crystal  system  functional  remark  D(0 K) [eV]
gas-phase dissociation SiMe2(NH2)⁻ → SiMe2⁻ + NH2  -  ωB97M-V//ωB97X-D3(BJ)  not checked against measurements  3.83
Br atom loss from gas-phase SiHBrI⁻ to give SiHI⁻  -  ωB97M-V//ωB97X-D3(BJ)  not checked against measurements  3.84
gas-phase dissociation Ru(allyl)I(CO)3⁻ (rearranged) → Ru(allyl)I(CO)2⁻ + CO  -  ωB97M-V//ωB97X-D3(BJ)  not checked against measurements  0.44
gas-phase dissociation i-C3F7OCH3⁻ (in loosely held pieces) → CH3OCFCF3 + CF3⁻  parent molecule: heptafluoroisopropyl methyl ether  ωB97M-V//ωB97X-D3(BJ)  not checked against measurements  2.65
gas-phase dissociation Zr(NH2)2(NMe2)⁺ → Zr(NH2)(NMe2)⁺ + NH2  -  ωB97M-V//ωB97X-D3(BJ)  not checked against measurements  4.65
the gas-phase dissociation InH2(NMe3)⁻ → InH2⁻ + NMe3  -  ωB97M-V//ωB97X-D3(BJ)  not checked against measurements  0.30
fragmentation of gaseous SiOCl⁺ to SiCl⁺ and a neutral O atom  -  ωB97M-V//ωB97X-D3(BJ)  not checked against measurements  3.40
gas-phase dissociation BCpCl2⁻ → BCpCl⁻ + Cl  -  ωB97M-V//ωB97X-D3(BJ)  not checked against measurements  4.15
the gas-phase dissociation ZrOCl⁺ → ZrCl + O⁺  -  ωB97M-V//ωB97X-D3(BJ)  not checked against measurements; a ground state's spin is unsure  14.43
gas-phase reaction IrBr⁻ → Ir⁻ + Br  -  ωB97M-V//ωB97X-D3(BJ)  not checked against measurements; includes a large, rough spin-orbit shift; a ground state's spin is unsure  3.48
the gas-phase dissociation SnF4(NMe3)⁻ → SnF4⁻ + NMe3  -  ωB97M-V//ωB97X-D3(BJ)  not checked against measurements  0.43
gas-phase dissociation MoMeCl⁻ → MoCl⁻ + CH3  -  ωB97M-V//ωB97X-D3(BJ)  not checked against measurements; a ground state's spin is unsure  2.68
the gas-phase dissociation Zr(SH)⁺ → Zr + SH⁺  -  ωB97M-V//ωB97X-D3(BJ)  not checked against measurements; an atom's spin-orbit lowering may be too small  7.50
gas-phase dissociation In(OiPr)3⁺ → In(OiPr)2⁺ + OiPr  -  ωB97M-V//ωB97X-D3(BJ)  not checked against measurements  1.46
gas-phase release of a singly charged iodine cation from AsH$_{2}$I⁺ to form AsH$_{2}$  -  ωB97M-V//ωB97X-D3(BJ)  not checked against measurements; the ion may have a lower form  2.96
fragmentation of gaseous CI$_{2}$⁺ to CI⁺ and a neutral I atom  -  ωB97M-V//ωB97X-D3(BJ)  not checked against measurements  2.36
fragmentation of gaseous RuH(CO)$_{2}$⁺ to Ru(CO)$_{2}$⁺ and a neutral H atom  -  ωB97M-V//ωB97X-D3(BJ)  not checked against measurements  2.68
the gas-phase dissociation CuF(dmap)⁻ → Cu(dmap) + F⁻  dmap: 1-dimethylamino-2-propoxo  ωB97M-V//ωB97X-D3(BJ)  not checked against measurements  2.97
the gas-phase dissociation SiHEt⁻ → SiEt⁻ + H  -  ωB97M-V//ωB97X-D3(BJ)  not checked against measurements  3.17
Cl atom loss from gas-phase ICl$_{2}$⁻ to give ICl⁻  -  ωB97M-V//ωB97X-D3(BJ)  not checked against measurements  2.81
gas-phase dissociation SbHMe⁻ → SbMe⁻ + H  -  ωB97M-V//ωB97X-D3(BJ)  not checked against measurements  2.69
gas-phase dissociation i-C3F7⁺ → CF3CCF3⁺ (rearranged) + F  parent molecule: heptafluoroisopropyl radical  ωB97M-V//ωB97X-D3(BJ)  not checked against measurements  3.21
HOB(OH)B(O)OH⁺ (rearranged) + H dissociation channel of gas-phase B$_{2}$(OH)$_{4}$⁺  parent molecule: tetrahydroxydiboron  ωB97M-V//ωB97X-D3(BJ)  not checked against measurements; the ion is at best metastable  -0.14
gas-phase dissociation RuCpCl(CO)⁻ → RuCl(CO)⁻ + Cp  -  ωB97M-V//ωB97X-D3(BJ)  not checked against measurements  3.37
gas-phase dissociation SiCl3(StBu)⁺ → SiCl2(StBu)⁺ + Cl  -  ωB97M-V//ωB97X-D3(BJ)  not checked against measurements  2.43
gas-phase dissociation HCOOMe⁺ → O2CH⁺ (rearranged) + CH3  parent molecule: methyl formate  ωB97M-V//ωB97X-D3(BJ)  not checked against measurements  0.66
gas-phase dissociation AgCl(PMe3)⁻ → AgCl⁻ + PMe3  -  ωB97M-V//ωB97X-D3(BJ)  not checked against measurements; the ion is at best metastable; a dipole-bound anion wouldn't show in this basis  0.23
gas-phase dissociation C6H5Cl⁻ (much stretched) → Ph + Cl⁻  parent molecule: chlorobenzene  ωB97M-V//ωB97X-D3(BJ)  not checked against measurements; the ion is at best metastable  0.27
elimination of neutral N$_{2}$ from gaseous Ni(CO)$_{3}$(N$_{2}$)⁻ (a loosely bound anionic complex) to form Ni(CO)$_{3}$⁻  -  ωB97M-V//ωB97X-D3(BJ)  not checked against measurements  0.06
the gas-phase dissociation MoCp(allyl)⁺ → MoCp⁺ + allyl  -  ωB97M-V//ωB97X-D3(BJ)  not checked against measurements; a ground state's spin is unsure  3.46
loss of Br⁻ from gaseous ZnHBr⁻ to give ZnH  -  ωB97M-V//ωB97X-D3(BJ)  not checked against measurements  1.13
the gas-phase dissociation RhI⁺ → Rh⁺ + I  -  ωB97M-V//ωB97X-D3(BJ)  not checked against measurements; includes a large, rough spin-orbit shift; a ground state's spin is unsure; an atom's spin-orbit lowering may be too small  1.56